According to r²SCAN, Ag₈Se₆Ti (space group Pmn2₁, #31) has an electron mass (along b) of 0.27 m_e, an electron mass (along a) of 0.28 m_e and an electron mass (along c) of 0.29 m_e.
According to r²SCAN, Na₂O₆Rh₂Ti (space group C2/m, #12) has an electron mass (along b) of 2.2 m_e, an electron mass (along a) of 2.8 m_e and an electron mass (normal to the ab plane) of 14 m_e.
At the r²SCAN level, rhodium(III) fluoride (RhF₃) (space group R3̄c, #167) shows an electron mass (in the ab plane) of 3.1 m_e and an electron mass (along c) of 3.7 m_e.
According to r²SCAN, F₅Rb₄Tl (space group I4, #79) has an electron mass (in the ab plane) of 1.1 m_e and an electron mass (along c) of 1.2 m_e.
According to r²SCAN, Ba2PrRuO6 (space group C2/m) has an electron mass (normal to the bc plane) of 0.60 m_e, an electron mass (along c) of 1.2 m_e and an electron mass (along b) of 1.2 m_e.
At the r2SCAN+rVV10 level, F₂HgO₆S₂ (space group P3̄, #147) shows an electron mass (in the ab plane) of 1.0 m_e and an electron mass (along c) of 1.2 m_e.
At the r²SCAN level, SrTb2S4 (space group Pnma) shows an electron mass (along b) of 0.33 m_e, an electron mass (along c) of 0.68 m_e and an electron mass (along a) of 1.1 m_e.
According to r²SCAN, F₅ScSn (space group Immm, #71) has an electron mass (along a) of 0.63 m_e, an electron mass (along b) of 0.73 m_e and an electron mass (along c) of 3.8 m_e.